- free pair of neutral lithium and silicon atoms, for the lowest state found, signed by the polarity of the silicon end: scalar-relativistic r2SCAN μ(R = 0.6 Å) -0.29 D, μ(R = 0.7 Å) -0.63 D, μ(R = 0.8 Å) -0.94 D, μ(R = 0.9 Å) -1.18 D, μ(R = 1 Å) -1.36 D, μ(R = 1.1 Å) -1.48 D
- gaseous C2F3, name: trifluorovinyl radical: ωB97M-V without VV10//ωB97X-D3(BJ) permanent dipole moment 0.40 D